DFT-r2SCAN run on NaSbF₆ (P312) finished: low-frequency dielectric constant = 3.9
DFT-HSE06 run on Li₂CuBN₂ (P4₂/mnm) finished: low-frequency dielectric constant = 9.1
DFT-HSE06 run on Ba3In2O5F2 (I4/mmm) finished: low-frequency dielectric constant = 28.2
DFT-r2SCAN run on CaNbO3(OH) (Pca21) finished: low-frequency dielectric constant = 20.4
DFT-r2SCAN run on La₂WO₆ (I-42m) finished: low-frequency dielectric constant = 14.0
r2SCAN+rVV10 run on KAu₂P (P4/nmm) finished: low-frequency dielectric constant = 15.2
DFT-r2SCAN run on Ba₂Sc₂O₅ (Pbam) finished: low-frequency dielectric constant = 17.8
DFT-r2SCAN run on Na₂SO₃ (P-3) finished: low-frequency dielectric constant = 6.3
DFT-r2SCAN run on Y₂O₂(SO₄) (C2/c) finished: low-frequency dielectric constant = 13.2
r2SCAN+rVV10 run on InGaS₂ (Cm) finished: low-frequency dielectric constant = 29.0
DFT-r2SCAN run on RbB₅C (Pm) finished: low-frequency dielectric constant = 6.8
r2SCAN+rVV10 run on GeS₂-II finished: low-frequency dielectric constant = 8.3